[WC] AlCuY₂ (P4/mmm, No. 123): density of states within about 0.2 eV of the Fermi energy = 0.739 states/eV per atom, mean carrier speed at the Fermi energy = 3.164 10⁵ m/s
[r²SCAN] Co₃PtSi₄ (R3, No. 146): density of states within about 0.2 eV of the Fermi energy = 0.424 states/eV per atom
[rVV10] MnNbTe₄ (P2/m, No. 10): density of states within about 0.2 eV of the Fermi energy = 0.671 states/eV per atom, spin polarization P close to the Fermi level = 11.72 %, Hill-averaged shear modulus G_H = 13.80 GPa, E_Hill = 35.93 GPa, maximum spin magnetic moment on a single atom = 3.308 μ_B, Poisson's ratio (Voigt–Reuss–Hill average) = 0.302
[r²SCAN] BaZnGa2Mg (I-4m2), on the lattice of BaZnGa2Al: density of states within about 0.2 eV of the Fermi energy = 0.403 states/eV per atom, free-carrier plasma energy averaged over all directions = 4.946 eV, ħω_p,ab = 4.704 eV, free-carrier plasma energy in the c direction = 5.397 eV, mean ρ_0 × λ over crystal directions = 15.60 10⁻¹⁶ Ω m², basal-plane ρλ = 16.44 10⁻¹⁶ Ω m²
[r²SCAN] CuHf₂Ru (Fm3̄m, No. 225): density of states within about 0.2 eV of the Fermi energy = 0.672 states/eV per atom, mean carrier speed at the Fermi energy = 3.915 10⁵ m/s
[PBEsol+D3(BJ)] AlLi₈ (I4/mmm, No. 139), lattice fixed to that of Ag₈Al (remark: doubtful): density of states within about 0.2 eV of the Fermi energy = 0.387 states/eV per atom
[HSE06] MoP₄TaTi₂ (Pmm2, No. 25): density of states within about 0.2 eV of the Fermi energy = 0.231 states/eV per atom, spin polarization P close to the Fermi level = -15.12 %, maximum spin magnetic moment on a single atom = 0.422 μ_B
[r²SCAN] HgSn₂Te₅Zn₂ (Imm2, No. 44) (remark: doubtful): density of states within about 0.2 eV of the Fermi energy = 0.255 states/eV per atom
[HSE06] Ta3Si4 (I4/mmm): density of states within about 0.2 eV of the Fermi energy = 0.319 states/eV per atom
[r²SCAN] Au3Pd (Pmm2): density of states within about 0.2 eV of the Fermi energy = 0.311 states/eV per atom, mean carrier speed at the Fermi energy = 9.439 10⁵ m/s, free-carrier plasma energy averaged over all directions = 6.776 eV, mean ρ_0 × λ over crystal directions = 10.48 10⁻¹⁶ Ω m²
[optPBE-vdW] NbSi (P213): density of states within about 0.2 eV of the Fermi energy = 0.510 states/eV per atom
[PBEsol] Sc₃Sn (P6₃/mmc, No. 194), lattice fixed to that of Ti₃Sn: density of states within about 0.2 eV of the Fermi energy = 1.535 states/eV per atom